{"formula": "monoclinic Cu6Zn5Ge", "sg": "P2/m", "case": "V_{Cu}^× (next to 4 Cu, 1 Ge and 7 Zn), simulation box of 24 atoms", "xc": "GGA-PBEsol", "density of states within about 0.4 eV of the Fermi level [states/eV per atom]": 0.261}
{"formula": "tetragonal RhCo6Pt", "sg": "P4/mmm", "case": "Pd_{Pt}, 1 out of 4", "xc": "r²SCAN", "density of states within about 0.4 eV of the Fermi level [states/eV per atom]": 0.764, "spin polarisation near the Fermi level [%]": -66.30, "net spin moment of the cell [μB]": 53.03, "largest spin moment on one atom [μB]": 2.105}
{"formula": "tetragonal TaPd6Al", "sg": "P4/mmm", "case": "O_{i}^×, simulation box of 32 atoms", "xc": "r²SCAN", "density of states within about 0.4 eV of the Fermi level [states/eV per atom]": 0.272}
{"formula": "tetragonal UPS", "sg": "P4/nmm", "case": "N_{S}, 1 out of 8", "xc": "LDA", "density of states within about 0.4 eV of the Fermi level [states/eV per atom]": 1.657, "spin polarisation near the Fermi level [%]": 44.86, "net spin moment of the cell [μB]": 13.15, "largest spin moment on one atom [μB]": 1.429}